{"formula": "HfO2", "sg": "Pca21", "case": "Ta on Hf's site next to interstitial H, charge -3, spin 1/2, about C1 symmetry, nucleus: Hf with 7 O at 2.06 to 2.19 Å, 3.48 Å from the atom with the most spin", "xc": "HSE06 hybrid DFT", "remark": "the electron may be partly the host's own", "integrated spin magnetization in the atom's Voronoi volume [electrons]": 0.006, "d-projected spin magnetization within the atom's PAW sphere [electrons]": 0.006}
{"formula": "4H-SiC", "sg": "P63mc", "case": "F_C–Ga_Si complex, 4H polytype, charge +1, spin 1/2, on the hexagonal site of Si and the quasi-cubic site of C, about C1 symmetry, nucleus: Si with 4 C at 1.87 to 1.90 Å, 2.92 Å from the atom with the most spin", "xc": "HSE06 hybrid DFT", "remark": "this charge is never the stable one", "integrated spin magnetization in the atom's Voronoi volume [electrons]": 0.023, "site-projected net spin of s character (PAW sphere) [electrons]": 0.004, "site-projected net spin of p character (PAW sphere) [electrons]": 0.004, "d-projected spin magnetization within the atom's PAW sphere [electrons]": 0.004}